First-principles data

formula & symmetry & system & functional & result \\
\hline
orthorhombic NaTaO3 & Pnma & interstitial He & r2SCAN & binding energy of a single interstitial He atom -1.26 eV; change in cell volume induced by one extra helium atom 9.2 Å^3 \\
NaY2Al7C7 & P6_3/mmc & helium in an interstitial position & r2SCAN & binding energy of a single interstitial He atom -1.12 eV; change in cell volume induced by one extra helium atom 7.5 Å^3; change in total magnetic moment of the cell on adding one He atom 0.00 Bohr magnetons \\